First-principles data

Compound  Symmetry  Case  Functional  Result
C₆H₈K₂O₈  P2₁/c  -  r2SCAN+rVV10 shifted to the HSE06 gap  nb(589 nm) 1.56; RI at 589 nm (7° from the c axis) 1.60; refractive index n for 589 nm light polarised nearly normal to the b–c plane 1.66
Ba2 Ir3 Pt1 Sn4  P4̄m2  -  r2SCAN  L* value 78; CIELAB a* -1; b* (CIELAB color) 10; CIELAB chroma C* 10
Pt3In2Sb  Cmcm  -  r2SCAN  enthalpy of formation -0.61 eV/atom
In1 Y1 Zn1  P6₃mc  -  r2SCAN  reflectance at 450 nm 46 %; reflectance at 550 nm 51 %; reflectance at 633 nm 57 %; reflectance at 650 nm 59 %
Rh1 Ru1 Ti1 Zn1  P4mm  -  r2SCAN  ε″ (interband, 0.5 eV) 57; ε″ (interband, 0.75 eV) 31; ε″ (interband, 1 eV) 24; ε″ (interband, 1.25 eV) 15; ε″ (interband, 1.5 eV) 17; ε″ (interband, 2 eV) 25
hcp In  P63/mmc  -  r2SCAN  mean Bader atomic volume of indium 26.4 Å³
Na6I5Cl  C2/m  -  r2SCAN+rVV10  I 5p electron count per atom (filled states) 5.7; occupied I 5p band center relative to the valence band maximum -1.04 eV; Cl 3p electron count per atom (filled states) 5.8; occupied Cl 3p band center relative to the valence band maximum -2.22 eV
Cs3Ca2PuCl9  P-3m1  -  r2SCAN+U  mean Bader atomic volume of cesium 41.3 Å³; mean Bader atomic volume of calcium 12.8 Å³; mean Bader atomic volume of plutonium 23.3 Å³; mean Bader atomic volume of chlorine 35.7 Å³
TlCaSbI6  P312  121Sb Mössbauer spectrum  r2SCAN+rVV10  Sb Mössbauer isomer shift with respect to InSb -8.47 mm/s; nuclear quadrupole coupling constant of antimony 0.08 mm/s; main component Vzz of the EFG tensor at Sb -0.171 ×10²¹ V/m²; ηQ(Sb) 0.00
antimony pentachloride (SbCl₅)  P6₃/mmc  -  r2SCAN+rVV10  Bader partial charge averaged over Sb sites 2.33 e; Bader partial charge averaged over Cl sites -0.47 e
double perovskite Ca₂ScSbO₆  -  -  r2SCAN  electron band mass 0.79 m_0
Cu1 O24 P6 Sn2 Ti3  P1  -  r2SCAN+U  modulus of rigidity 26.8 GPa; Young's modulus E 68.5 GPa; negative ratio of transverse to axial strain 0.28; ρ 3.61 g/cm^3; B 49.5 GPa; AU 5.8